DFT results

gas-phase dissociative electron attachment e⁻ + SeCl(NHMe) → Se(NHMe) + Cl⁻ / CCSD(T)//ωB97X-D3(BJ) (remark: not checked against measurements) / thermochemical threshold E_th(0 K) -0.97 eV
(122) twin boundary in the monoclinic phase of HfO2 / DFT-r2SCAN (remark: not checked against measurements; the cut leaves faces that lie above the crystal's plain ones) / work of separation 2.33 J m⁻²
the reaction Ti(N(CH3)2)4* + H* → Ti(N(CH3)2)3* + HN(CH3)2* on Si-terminated C54-TiSi2(111) / rev-vdW-DF2 (remark: this method puts whole depositions too far uphill) / surface reaction energy ΔE, each adsorbate in its own cell -0.19 eV
the aqueous cleavage of the Si-O bond of Si(CH3)(OH)2-OSiH3 (a cluster model of a low-k organosilicate) by NH3, 3 further explicit waters, etchant at 1 mol/L, associative path / ωB97M-V/SMD//B3LYP-D4 (remark: this method missed its lab check; the change with temperature is unreliable) / ΔG‡ at 80 °C (maximum rise in G from the reactants or any prior minimum) 124.0 kJ mol⁻¹ / log₁₀(k_TST/s⁻¹) per bond (80 °C, [etchant] = 1 M) -5.5
Y substituting for Zr paired with an O vacancy at the 180° domain wall on (010) in polar orthorhombic (Pca2₁) ZrO2, Pbca-like wall with tetragonal mode reversed and polar layers in registry, q = +1, defect pair at (0, 0, 0) and (-0.25, -0.25, -0.25) in the nonpolar parent cell, 3-fold coordinated O site, one pair per 54 Å² of wall, wall motion with O passing through the cation plane / PBEsol on r²SCAN+rVV10 geometries (remark: not checked against measurements; a lower path may be missing; a well on the path isn't counted; uncorrected for its images' field, which can attract the wall) / largest overall uphill energy for the domain wall to get past the defect, easier of the two directions 0.743 eV / largest overall uphill energy for the domain wall to get past the defect, harder of the two directions 1.361 eV
gas-phase reaction WOCl4(py) → WOCl4 + pyridine, py: pyridine / ωB97M(2)//PBE0-D3(BJ) (remark: this method missed its lab check) / BDE at 298 K 107.1 kJ mol⁻¹
Ni2VGa (Fm-3m), r2SCAN structure / r²SCAN + Boltzmann transport with a constant mean free path (remark: not checked against measurements; the lattice has imaginary phonons at 295 K in one or more functionals) / transverse Lorentz-force magnetoresistance Δρ/ρ (mean over three axes, B × MFP = 100 T nm) 0.50 % / transverse Lorentz-force magnetoresistance Δρ/ρ (mean over three axes, B × MFP = 1000 T nm) 30 % / relative resistivity change from orbital motion in a longitudinal magnetic field, averaged over three axes at Bℓ = 100 T nm 0.19 % / relative resistivity change from orbital motion in a longitudinal magnetic field, averaged over three axes at Bℓ = 1000 T nm 3.7 %
tetragonal WSi2 (No. 139), unsupported Ø 0.77 nm nanowire with [001] axial orientation, made, 27-atom W9Si18 repeat unit, axial transport at 300 K / RPBE on rescaled r²SCAN geometries (remark: not checked against measurements; the k-mesh may miscount a channel; run without spin, though it may be magnetic) / ballistic conductance for a Fermi level shift of -0.2 eV 6.60 G₀ / ballistic conductance for a Fermi level shift of -0.1 eV 7.95 G₀ / ballistic conductance for a Fermi level shift of +0.1 eV 5.29 G₀ / ballistic conductance for a Fermi level shift of +0.2 eV 4.47 G₀
free-standing 1T-SnS2 monolayer with Si at the S site / DFT-HSE06 (remark: the same atoms are lower as another defect; such values missed their lab check) / (-/0) thermodynamic transition level above the valence band edge 2.24 eV / (-/0) thermodynamic transition level below the conduction band edge 0.28 eV / (0/-1) charge transition level relative to the vacuum level -5.20 eV
the reaction CH3C(O)2CHC(CH2)O* → CH3C(O)2CHC(CH)O* + H* on Ru(10-11) / r²SCAN+rVV10//rev-vdW-DF2 (remark: the same calculation in rev-vdW-DF2 missed its lab check) / reaction barrier measured from the adsorbed reactant 0.88 eV
180° ferroelectric domain wall lying in the (21-30) plane of wurtzite ZnO, stepped IDB* (a kink each 2½ cells), propagating through movement of those kinks, under -4% c-plane biaxial strain / r²SCAN+rVV10 / average length of the bonds formed by Zn within a ferroelectric domain 1.943 Å / average length of the bonds formed by Zn at the domain boundary 1.937 Å / mean bond length of Zn at the moving wall's transition state 1.934 Å
organosilicate glass (SiCOH) with one methyl group to each Si (modelled as Si22C22O33H66), one Ar atom, at one cell's lowest site, centred 2.24 Å from the nearest atom of the undisturbed glass, closest contact Ar to H 2.85 Å, at rest / r²SCAN+rVV10 (remark: the glass is a bond-switching model) / highest harmonic vibrational wavenumber of the guest in the rigid glass 70 cm^-1 / harmonic vibrational frequency of the guest's 2nd highest mode with the glass atoms frozen 60 cm^-1